DFT results

| crystal | symmetry | case | functional | remark | result |
|---|---|---|---|---|---|
| HfO₂(-111) (monoclinic, hydroxylated, 2.3 terminal OH nm⁻² + 2.3 bridging OH nm⁻²) | - | Hf atom (in C13H17Hf; bonded to 11 C, and to O of the surface) of the adsorbed product of the step O-H* + Hf(MeCp)2Me(OMe) → O-Hf(MeCp)2Me* + MeOH, adsorption density 0.76 nm⁻² | PBEsol ΔSCF on r2SCAN+rVV10 geometries | its lab check passed, but had no case like this; its calibration, in a metal, may not carry over; the product may have lower forms; less sure for a transition metal in a compound | core-level Hf 4f7/2 binding energy (from the vacuum level of the adsorbate-free surface, calibrated to one measured line) 20.32 eV |
| Ir(111), with a quarter layer of O in fcc hollows (2×2) | - | F atom (bonded to C; one of 5 alike) of intact adsorbed hexafluorobutadiene, coverage 0.98 per nm² | r2SCAN ΔSCF on r2SCAN+rVV10 geometries | its lab check passed, but had no case like this; at best metastable, as a reacted form is lower; a bond of the surface opens | core-level F 1s binding energy (from the Fermi level, calibrated to one measured line) 685.98 eV |
| monoclinic IGZO | P2/m | V_In-Li_Zn, with an ordered cation distribution, In sublattice site surrounded by 6 O at 2.19 Å on average, net spin moment 2 μB when the charge is 0 and 1 μB when it is -1 | HSE06 | the same atoms are lower as another defect; such values missed their lab check | effective phonon energy (charge 0, along the 0/-1 configuration coordinate) 27 meV; relaxation energy (charge -1, from the geometry of charge 0) 1.22 eV; Huang Rhys factor (charge -1, from the geometry of charge 0) 34; effective phonon energy (charge -1, along the 0/-1 configuration coordinate) 32 meV; emission width at 0 K (electron capture at charge 0) 0.50 eV |
| non-crystalline SiO₂ | - | reaction Si-O + H2 → Si-H + H-O of one molecule with one Si-O bond, one site chosen for a low-lying TS, d(Si–O) = 1.62 Å, ∠Si–O–Si = 132°, 4 O on the attacked Si, 2 Si on the leaving O | r2SCAN+rVV10 | this method missed its lab check on reaction energies; a learned potential made the glass | reaction energy (from the free gas and the empty glass, negative if favourable) 0.47 eV |
| gaseous CBr2 | - | name: dibromomethylene | ωB97M-V//ωB97X-D3(BJ) | not checked against measurements | vertical electron affinity 1.52 eV; adiabatic electron affinity 1.88 eV; anion vertical detachment energy 2.22 eV |
| perovskite-phase SrTiO₃ with La occupying 1 of the Sr sites and Al occupying 1 of the Ti sites in 8 formula units | - | SG P1, 1 SQS cell, unstressed, pc axes a ≤ b ≤ c | PBEsol on r2SCAN+rVV10 geometries | not checked against measurements | mean Born effective charge of O along a -3.08 e; mean Born effective charge of O along b -3.11 e; mean Born effective charge of O along c -3.11 e |
| IrI₃ on the silicon-terminated IrSi(011) surface, Miller index referred to axes b < a < c | - | - | detailed balance with unit sticking on optB88-vdW//rev-vdW-DF2 | the same calculation in rev-vdW-DF2 missed its lab check on binding energies | log10 of the desorption rate constant in s⁻¹ (200 °C) -35.2; log10 of the desorption rate constant in s⁻¹ (300 °C) -25.9; log10 of the desorption rate constant in s⁻¹ (400 °C) -19.3 |
| 4H-silicon carbide | P6₃mc | F_C-B_C, 4H polytype, charge +1, spin 1/2, on the quasi-cubic site of C and the quasi-cubic site of C, about C1 symmetry, nucleus: Si with 3 C at 1.89 to 1.90 Å and 1 B at 1.96 Å, 6.32 Å from the atom with the most spin | r2SCAN on HSE06 geometries | this charge is never the stable one | net spin on the atom (in its Voronoi cell) 0.012 electrons |
| reaction Ru(EtCp)2(g) + 37/3 O3(g) → Ru(s) + 14 CO2(g) + 9 H2O(g) | - | - | rev-vdW-DF2 | this method missed its lab check, putting depositions too far uphill | electronic reaction energy -92.28 eV; reaction free energy with each gas at 1 bar (200 °C) -98.27 eV; reaction free energy with each gas at 1 bar (300 °C) -99.63 eV; reaction free energy with each gas at 1 bar (400 °C) -100.96 eV |
| perovskite SrZrO3 | - | (001) film at +1% biaxial strain, space group Pnma, pseudocubic axes a ≤ b, single domain at 0 K and fixed strain | r2SCAN+rVV10 with PBEsol's Born charges and ε∞ | not checked against measurements | mean static permittivity 37.0; static permittivity normal to the film 33.7; static permittivity along a 38.7; static permittivity along b 38.7; static permittivity along c 33.7 |
| non-crystalline Al₂O₃ with 7.2 surface OH groups per square nanometer | - | tricarbonyl(trimethylenemethane)ruthenium adsorbed on a full inhibitor layer of butylphosphonic acid (bound by BuPO3H2 + OH* → PC4H10O3* + H2O; 5.4 per nm²), less one molecule per cell,, cell footprint 1.11 nm² | rev-vdW-DF2//r2SCAN+rVV10 | not checked against measurements; one patch of a glass that a learned potential made; the reference layer relaxed to a lower form; the slab has a lower form | molecular adsorption energy (negative if bound) -0.53 eV |
| the reaction HCOOH* → COOH* + H* on Mo(110) precovered with 10.7 F per nm² | - | 1.12 nm² cell | RPBE//rev-vdW-DF2 | not checked against measurements; the layer rearranges into a higher form than its reference, and a lower one may exist; the layer has a lower arrangement that the search missed | reaction energy (each species adsorbed separately) -0.78 eV |